Calculated properties

compound	space group	system	functional	remark	result
monoclinic indium gallium zinc oxide	P2/m	hydrogen–vacancy defect pair (H_i–V_In), chemically ordered cations, lowest-energy relaxed structure in each charge state	HSEsol	not checked against measurements	relaxation volume (charge -2, Fermi level at the valence band top) 0.0 Å³; relaxation volume (charge -2, Fermi level at the conduction band bottom) -7.3 Å³; slope of the formation energy with tensile biaxial strain in the (001) plane (charge -2, Fermi level at the valence band top) -32 meV/%; slope of the formation energy with tensile strain under uniaxial stress along [100] (charge -2, Fermi level at the valence band top) 16 meV/%
reaction Ru(C2H5)Cp(CO)2* → RuCp(CO)2* + C2H5* on Ru(0001) precovered with 1.9 (Cp) per nm²	-	1.59 nm² of surface per periodic cell	r2SCAN+rVV10//rev-vdW-DF2	the same calculation in rev-vdW-DF2 missed its lab check on clean surfaces' barriers	activation barrier from the adsorbed reactant 0.67 eV; energy of the transition state relative to the gas-phase reactant -2.64 eV; energy of the transition state less that on the clean surface, both relative to the gas 0.27 eV
3-hexyne adsorbed on amorphous HfO2 with 6.7 OH per nm²	-	intact molecule, surface coverage 0.84 nm^-2	ωB97M-V//r2SCAN+rVV10	not checked against measurements; one small patch, and a learned potential made the glass	adsorption energy (negative if bound) -1.08 eV
α-cristobalite SiO2(101) with 4.9 Q3 silanols (single Si-OH) per nm²	-	reaction O-MoCl4* + SiH4 → O-MoHCl3* + SiH3Cl (ligand swap with a co-reactant; following O-H* + MoCl5 → O-MoCl4* + HCl; the grafted Mo is bonded to one O of the surface), cell cross-section 1.63 nm² parallel to the surface	HSE06-D3(BJ)//r2SCAN+rVV10 with a CCSD(T) cluster correction	not checked against measurements	adsorption energy before reaction (negative if bound) -0.19 eV; reaction energy (from the separated reactants to the separated products) -0.07 eV; reaction energy (from the separated reactants to the adsorbed products, before desorption) -0.53 eV; desorption energy of the gaseous product 0.47 eV
fully H-covered Si(111) (one terminal H per top Si)	-	surface Si atom (bonded to 2 Si, and to 2 F of the adsorbate; 0.6 Å above the adsorbate-free surface's top heavy atom) beside reacted F2 (split into 2 × F (on Si)), adsorption density 0.87 nm⁻²	r2SCAN on r2SCAN+rVV10 geometries	other products may be lower	Bader charge of Si (ground state) 1.54 e; Bader charge of Si (with the core hole, counting its charge) 0.90 e
β-Si3N4(0001) with NH2 and NH coverages of 6.0 and 6.0 nm⁻²	-	band of the antisymmetric N-H stretch of hydrogen-bonded NH2 bonded to Hf and Si (one mode per cell) at the reacting site after the step N-H* + Hf(OMe)4 → N-Hf(OMe)3* + MeOH, cell covering 1.5 square nanometres	GGA-PBEsol	the product may have lower forms	mean length of the stretching bonds 1.030 Å